DFT results

| crystal | space group | case | method | remark | result |
|---|---|---|---|---|---|
| Sc5SbSe5 | C2/m | - | r2SCAN meta-GGA | - | smallest interatomic separation 2.684 angstrom |
| intermetallic YbNiAl (10-10) | P-62m | 17.1-Å-thick slab | BEEF-vdW | - | work function φ 3.0 eV |
| tantalum sulfide Ta3S2 | I4/mmm | neutral interstitial oxygen, relative to the pure elements, supercell of 25 atoms | SOGGA | doubtful: it includes the strain energy of another functional's geometry | E_f -1.7 eV |
| titanium gold zinc carbide Ti4AuZnC2 | P-6m2 | (11-20)-oriented surface, 6.1-Å-thick slab | DFT (PBEsol) | - | average DOS within approximately ±0.2 eV of the Fermi level 0.744 states/eV per atom |
| intermetallic CaMg2Rh (0 1 0) | Pnma | 3.9-Å-thick slab | r2SCAN meta-GGA | - | ⟨d_NN⟩ 2.600 angstrom; slab thickness between the outermost nuclei 3.152 angstrom; smallest interatomic separation 2.523 angstrom |
| strontium magnesium tungsten nitride SrMg2WN4 | Pmn2_1 | neutral magnesium vacancy, relative to the pure elements, supercell of 32 atoms | HSE06 hybrid DFT | doubtful: it includes the strain energy of another functional's geometry | E_f 6.5 eV |
| InGa4P4As | Cm | (010) surface, 7.9 Å film | DFT (PBEsol) | - | surface energy γ 0.8 J m-2 |
| intermetallic Ti2Nb4Ni9 | Cm | - | optB86b-vdW | doubtful: it includes the strain energy of another functional's geometry | E_form -0.2 eV atom⁻¹ |
| intermetallic SrPdZnSn2 | - | (100) thin film, roughly 9 angstroms thick, using the ordered phase's crystallographic axes, outermost palladium atoms replaced by platinum | DFT (PBEsol) | - | work function φ 3.9 eV |
| Mg3WN3 | Cmcm | (001) surface, 8.9 Å film | r2SCAN meta-GGA | - | average DOS within approximately ±0.2 eV of the Fermi level 0.266 states/eV per atom |
| cesium thallium fluoride CsTlF2 | C2/m | (0 1 0)-oriented surface, 8.3-Å-thick slab | r2SCAN+D4 | - | calculated band gap 4.3 eV |
| YInIr2O7 | Imma | - | SevenNet-l3i5 (machine-learned potential) | - | bulk elastic modulus 190 GPa |
| ordered Si0.5Ge0.25Sn0.25 | Imm2 | - | MS-B86bl | - | average DOS within approximately ±0.4 eV of the Fermi level 0.040 states/eV per atom |
| Zn4Al | R-3m | - | HSE06 hybrid DFT | doubtful: it includes the strain energy of another functional's geometry | E_form 0.0 eV atom⁻¹ |
| copper cobalt arsenide CuCoAs | P4/nmm | neutral antisite cobalt on the copper sublattice, 24-atom simulation cell | DFT (PBEsol) | - | mean outward relaxation of the nearest neighbours around the defect -0.025 angstrom; greatest distance moved by any host atom 0.104 angstrom |
| barium gallium germanide BaGaGe | P6_3/mmc | strontium-for-barium substitution (site 2 of 2), 1 out of 12 | HSE06 hybrid DFT | - | average DOS within approximately ±0.4 eV of the Fermi level 0.366 states/eV per atom |